DFT results

1. H abstraction from H<sub>2</sub>O* forming OH* and H* on Rh(211) functionalized with 1.7 acac per nm², 1.78 nm² cell, acac: acetylacetonate: harmonic transition-state theory on optB88-vdW//rev-vdW-DF2 (remark: the same calculation in rev-vdW-DF2 missed its lab check on clean surfaces' barriers; any barrier to entering the layer is left out) log10 of the reactive sticking probability at 300 °C, assuming no blocking by the layer -2.2
2. the reaction HCHO* → CH2* + O* on Mo(110) precovered with 10.7 F per nm², 1.12 nm² cell: harmonic transition-state theory on optB88-vdW//rev-vdW-DF2 (remark: the same calculation in rev-vdW-DF2 missed its lab check on clean surfaces' barriers; the layer has a lower arrangement that the search missed; the layer rearranges into a higher form than its reference, and a lower one may exist; any barrier to entering the layer is left out) log10 of the reactive sticking probability at 300 °C, assuming no blocking by the layer 0.0
3. dissociation of adsorbed Si<sub>3</sub>H<sub>8</sub> into adsorbed SiH<sub>3</sub>SiHSiH<sub>3</sub> and H on the I-covered, Si-terminated Mo<sub>3</sub>Si(110) surface (5.9 I nm⁻²), lateral cell area: 1.35 nm²: harmonic transition-state theory on RPBE//rev-vdW-DF2 (remark: the layer rearranges into a higher form than its reference, and a lower one may exist) log10 of the reactive sticking probability at 300 °C, assuming no blocking by the layer -26.7
4. the reaction CH3CH2OH* → CH2CH2OH* + H* on Ru(0001) precovered with 1.9 (MeCp) per nm², 1.59 nm² cell: harmonic transition-state theory on optB88-vdW//rev-vdW-DF2 (remark: the same calculation in rev-vdW-DF2 missed its lab check on clean surfaces' barriers; any barrier to entering the layer is left out) log10 of the reactive sticking probability at 300 °C, assuming no blocking by the layer -5.6
5. the reaction Al(EtCp)(CH3)2* → Al(EtCp)(CH3)* + CH3* on Al-terminated Ni2Al3(10-11): harmonic transition-state theory on RPBE//rev-vdW-DF2 (remark: the saddle has no imaginary mode on a rigid slab; the saddle is mainly another motion than the bond's breaking; further bonds break past the saddle) log10 of the reactive sticking coefficient at 300 °C -3.9
6. Cl loss from SiHCl<sub>3</sub>* to give SiHCl<sub>2</sub>* and Cl* on the Si-terminated (112) facet of tetragonal-phase MoSi<sub>2</sub> already carrying 6.5 Br adatoms per nm², lateral cell area: 1.24 nm²: harmonic transition-state theory on r2SCAN+rVV10//rev-vdW-DF2 (remark: the same calculation in rev-vdW-DF2 missed its lab check on clean surfaces' barriers; the layer has a lower arrangement that the search missed; the barrier may be too high, as the path starts above the reactants' lowest state; the surface itself rearranges; counts from the reactant's rearranged layer; the top may be too high, as its layer is in a higher form than the reactant's) log10 of the reactive sticking probability at 300 °C, assuming no blocking by the layer -22.3
7. reaction HCOOH* → HCO* + OH* on Ir(111) precovered with 1.9 (MeCp) per nm², lateral cell area: 1.61 nm²: harmonic transition-state theory on rev-vdW-DF2 (remark: this method missed its lab check on clean surfaces' barriers; any barrier to entering the layer is left out) log10 of the reactive sticking probability at 300 °C, assuming no blocking by the layer -2.3
8. surface step Al(C<sub>2</sub>H<sub>5</sub>)<sub>3</sub>(ads) → Al(C<sub>2</sub>H<sub>5</sub>)<sub>2</sub>(ads) + C<sub>2</sub>H<sub>5</sub>(ads) on Al/Sc-terminated Al<sub>3</sub>Sc(111) with a preadsorbed Cl coverage of 6.9 nm⁻², lateral cell area: 1.16 nm²: harmonic transition-state theory on RPBE//rev-vdW-DF2 (remark: the layer rearranges into a higher form than its reference, and a lower one may exist; any barrier to entering the layer is left out; may be too fast, as any rise to the separated fragments isn't counted) log10 of the reactive sticking probability at 300 °C, assuming no blocking by the layer -24.6
9. the reaction PtF6* → PtF5* + F* on Si-terminated PtSi(011) (axes b < a < c) precovered with 3.8 CH3 per nm², 1.58 nm² cell: harmonic transition-state theory on optB88-vdW//rev-vdW-DF2 (remark: the same calculation in rev-vdW-DF2 missed its lab check on clean surfaces' barriers; any barrier to entering the layer is left out; no saddle, as the path falls straight to the products; may be too fast, as any rise to the separated fragments isn't counted; further bonds break past the saddle) log10 of the reactive sticking probability at 300 °C, assuming no blocking by the layer 0.0
10. surface reaction Si<sub>3</sub>H<sub>8</sub>* → SiH<sub>3</sub>SiH<sub>2</sub>SiH<sub>2</sub>* + H* on CsCl-type RuSi (110), Ru/Si-terminated, carrying 12.3 O per nm² beforehand, lateral cell area: 0.97 nm²: harmonic transition-state theory on RPBE//rev-vdW-DF2 (remark: the layer has a lower arrangement that the search missed; the surface itself rearranges; counts from the reactant's rearranged layer; the search may have missed a lower arrangement of the layer; may include a further rebuilding of the surface; any barrier to entering the layer is left out) log10 of the reactive sticking probability at 300 °C, assuming no blocking by the layer -18.2
11. dissociation of adsorbed Si<sub>2</sub>H<sub>6</sub> into SiH<sub>3</sub>SiH<sub>2</sub>* and H* on Si-terminated NbSi<sub>2</sub>(10-12) bearing 3.9 N(CH<sub>3</sub>)<sub>2</sub> per nm², lateral cell area: 1.53 nm²: harmonic transition-state theory on optB88-vdW//rev-vdW-DF2 (remark: the same calculation in rev-vdW-DF2 missed its lab check on clean surfaces' barriers; the layer rearranges into a higher form than its reference, and a lower one may exist) log10 of the reactive sticking probability at 300 °C, assuming no blocking by the layer -2.0
12. reaction Ni(Me-amd)2* → Ni(CH3NC(CH3)NCH2)(Me-amd)* + H* on Al/Ni-terminated NiAl(110) precovered with 12.2 Al per nm², 1.64 nm² cell, Me-amd: N,N'-dimethylacetamidinate: harmonic transition-state theory on r2SCAN+rVV10//rev-vdW-DF2 (remark: the same calculation in rev-vdW-DF2 missed its lab check on clean surfaces' barriers; the surface itself rearranges; may be too fast, as any rise to the separated fragments isn't counted) log10 of the reactive sticking coefficient at 300 °C 0.0